First-principles data

r2SCAN+rVV10 gives a free-standing (001) slab of polar orthorhombic (Pca21) HfO2 with 2 cation layers (2 H2O added per 26 Å² cell on each of the two surfaces, polar c axis, (+) and (−) faces those of the as-cut slab) (remark: not checked against measurements; the film left that phase as it relaxed, and what it became depends on the search) an excess normal force per unit width per face along the 5.01 Å cell edge (positive in tension) of -2.08 N/m, a surface excess stress per side of the slab, at right angles to the 5.01 Å cell axis (negative if compressive) of -2.51 N/m and a magnitude of the excess shear stress per face along the 5.01 Å cell edge of 0.01 N/m.